Computed values

Q: What does r2SCAN meta-GGA give for BaZnOS (space group Cmcm)?
A: The formation energy is -2.05 eV/atom.

Q: What does r2SCAN meta-GGA give for Ba₅Bi₂O₂ (space group #62)?
A: The formation energy is -1.91 eV/atom.

Task: estimate the r2SCAN meta-GGA result for NiRhSi₂ (space group #26).
Answer: formation energy -0.66 eV/atom

Q: What does r2SCAN meta-GGA give for Sc₂AlSi (space group #38)?
A: The formation energy is -0.66 eV/atom.